DFT results

formula & space group & theory & lowest plasma frequency of any direction [eV] & highest plasma frequency of any direction [eV] & plasma frequency along a [eV] & plasma frequency along b [eV] & plasma frequency along c [eV] & root-mean-square Fermi velocity [10⁵ m/s] \\
\hline
Co1 Ge1 Zr1 & Pnma, No. 62 & DFT (r2SCAN) & 2.06 & 2.54 & 2.06 & 2.54 & 2.33 & 2.18 \\
Nb$_{2}$SnC MAX phase & - & DFT (r2SCAN) & 3.80 & 6.08 & 6.08 & 6.08 & 3.80 & 6.66 \\
Ge1 Hf2 & I4/mcm, No. 140 & DFT (r2SCAN) & 2.90 & 5.14 & 2.90 & 2.90 & 5.14 & 5.08 \\
CrB-type TaB & - & DFT (r2SCAN) & 4.40 & 5.48 & 4.40 & 5.41 & 5.48 & 7.52 \\
Nb5 Rh1 Ta6 & Immm, No. 71 & DFT (r2SCAN) & 5.35 & 6.88 & 5.35 & 6.88 & 5.57 & 5.10 \\
hexagonal Ta$_{2}$N & P$\bar{3}$1m, No. 162 & r2SCAN+rVV10 & 3.27 & 5.19 & 3.27 & 3.27 & 5.19 & 5.30 \\
Co & Fm-3m & DFT (r2SCAN) & 7.99 & 7.99 & 7.99 & 7.99 & 7.99 & 6.55 \\
Sn3 Sr1 & R$\bar{3}$m, No. 166 & DFT (r2SCAN) & 3.26 & 3.51 & 3.26 & 3.26 & 3.51 & 5.69 \\
Dy1 Ga1 Ni2 & Pnma, No. 62 & DFT (r2SCAN) & 2.41 & 3.68 & 2.60 & 3.68 & 2.41 & 2.84 \\
alpha-Ta$_{2}$C & P$\bar{3}$m1, No. 164 & DFT (r2SCAN) & 3.74 & 4.13 & 3.74 & 3.74 & 4.13 & 6.19 \\
1T'-TaTe2 & C2/m & DFT (r2SCAN) & 1.45 & 3.53 & 1.47 & 3.53 & 1.49 & 4.08 \\
Si3 Zr5 & I4/mcm, No. 140 & DFT (r2SCAN) & 1.94 & 3.67 & 1.94 & 1.94 & 3.67 & 3.17 \\